DFT results

Crystal, Symmetry, System, Theory, εs
Be₄Se₃S, P-43m, -3% biaxial strain in the (111) plane, DFT-PBE, 8